Simulation summary

When a vacant O site in zircon-type ZrSiO4 (charge -1, spin 1/2, about Cs symmetry, nucleus: O with 1 Si at 1.61 Å and 2 Zr at 2.20 to 2.21 Å, 2.21 Å from the atom with the most spin, mean of 2 alike) is calculated with HSE06, the Fermi contact hyperfine coupling a_iso of ¹⁷O is 4.91 MHz, the ¹⁷O dipolar hyperfine coupling T (A∥ = a_iso + 2T) is -2.11 MHz, the atomic spin population (Voronoi partitioning) is 0.043 electrons, the s-orbital spin population in the atom's PAW sphere is -0.001 electrons and the atomic p spin population ρp (PAW sphere) is 0.004 electrons.
When an interstitial Cu atom in m-HfO2 (total spin moment of 1 μB in the +2 charge state and 0 μB in the +1 charge state) is calculated with DD-r²SCAN (remark: one vibration describes it poorly; such values missed their lab check), the Huang–Rhys factor S for relaxation in charge state +2 from the geometry of charge state +1 is 81, the ħΩ (charge +2, +2/+1 configuration coordinate) is 22 meV, the Huang–Rhys factor S for relaxation in charge state +1 from the geometry of charge state +2 is 77, the ħΩ (charge +1, +2/+1 configuration coordinate) is 16 meV and the luminescence band width at 0 K for capture of an electron by the defect with charge +2 is 0.41 eV.
When the reaction Si-O + H2O → Si-OH + H-O of one molecule with one Si-O bond in densified amorphous SiO2 (at one 1.62 Å bond picked for a low transition state, with the attacked Si bonded to 4 O, and the leaving O to 2 Si at an angle of 138° to the bond) is calculated with PBE0-D3(BJ) on r²SCAN+rVV10 geometries (remark: the glass is a bond-switching model), the calculated band gap at Γ of the host cell before the molecule is added is 8.34 eV, the calculated supercell band gap at Γ with the unreacted molecule nearby is 7.72 eV, the calculated transition-state band gap at Γ is 8.07 eV and the calculated supercell band gap at Γ in the product state is 8.07 eV.
We ran LAK with a full core hole on r²SCAN geometries on an O atom (of a hydroxyl; neighbours Ga at 1.82 Å (which has 4 O), In at 2.13 Å (6 O); H at 1.010 Å; 1.01 Å from the defect) at interstitial H (charge +1; as a hydroxyl; nearest metals Ga at 2.3 Å, Ga at 2.3 Å, Zn at 2.4 Å, Zn at 2.5 Å and In at 2.6 Å) in amorphous 2:2:1 indium-gallium-zinc oxide (spectrum broadened by 1 eV, photon energies calibrated using the experimental ZnO peak) (remark: not checked against measurements; a learned potential made the glass; includes a lasting rearrangement of the glass) and found that its O K-edge absorption cross section at the 1st of 3 peaks is 0.84 Mb, its oxygen K-edge photoabsorption cross section at peak 2 of 3 is 1.40 Mb and its O K-edge NEXAFS cross section at the 3rd of 3 maxima is 0.51 Mb.
We ran r²SCAN on a threefold-coordinated Si atom with one dangling bond and three Si neighbours, near the interface between SiO2 and Si(001) (0.7 Å into the Si from interface 2, total charge +1, reaction: Si-H + H on an anion → bare Si + H2) (remark: one path at one site in one model; the same calculation in HSE06 missed its lab check) and found that its backward barrier is 0.38 eV.
When a surface Al atom (bonded to 3 O, and to N of the adsorbate; 0.3 Å above the adsorbate-free surface's top heavy atom) beside intact adsorbed SiH2(NHtBu)2 on bare alpha-Al2O3 (0001) (coverage 0.73 × 10¹⁴ cm⁻²) is calculated with r²SCAN ΔSCF on r²SCAN+rVV10 geometries (remark: its lab check passed, but had no case like this; partly dissociated, with a bond stretched by over 18%; a bond of the surface opens), the Al 2p3/2 CLS relative to the substrate component is -0.83 eV, the Al 2p3/2 initial-state shift vs. the substrate line is -1.04 eV and the final-state contribution to the Al 2p3/2 core-level shift relative to the substrate peak is 0.21 eV.
We ran r²SCAN-D4/SMD//B3LYP-D4 with 12 explicit outer waters on the reaction [Ga(H2O)6]³⁺ + SO3²⁻ ⇌ [Ga(SO3)(H2O)5]⁺ + H2O in aqueous solution (ligand, in any protonation state: sulfite) (remark: the same calculation in ωB97M-V/SMD missed its lab check; the method's mean absolute error on like measurements is 1.9 log units) and found that its base-10 logarithm of the binding constant K at 25 °C is 9.0.
When gaseous Co(acac)2⁺ (quintet, cation of: bis(acetylacetonato)cobalt) is calculated with PBE0-D3(BJ)//ωB97X-D3(BJ) (remark: the triplet is spin-contaminated, so the true gap may differ much), the electronic energy of the S = 1 state relative to the S = 2 state is 0.47 eV.
We ran r²SCAN+rVV10 on SiMe3(NHSiMe3) adsorbed on bare RuAl(110) (not dissociated, surface concentration 1.00E14 cm-2) (remark: this method missed its lab check; at best metastable, as a reacted form is lower in r2SCAN+rVV10) and found that its electronic adsorption energy ΔE_ads, exothermic negative is -1.19 eV.
We ran r²SCAN-D4//ωB97X-D3(BJ) on the gas-phase ion-pair formation e⁻ + C2H3 → C2H2⁺ + H⁻ + e⁻ (parent molecule: vinyl radical) (remark: not checked against measurements) and found that its thermochemical threshold at 0 K is 12.24 eV.
We ran PBEsol on V vacancy in Al3V in I4/mmm (D022 structure) (remark: the same calculation in r2SCAN missed its lab check on diffusion in compounds; uses lower magnetic states in which it wasn't relaxed) and found that its effective formation energy at 300 °C and exact stoichiometry is 1.26 eV.
When Ta(NH)F2* + HF* formation from Ta(HF)(NH)F2* on the (10-11) plane of ε-TaN with a terminating N layer is calculated with RPBE//rev-vdW-DF2 (remark: freeing the products takes more than this barrier; a reactant or product has no intact minimum), the intrinsic activation energy of the surface step, from the adsorbed reactant is 0.23 eV.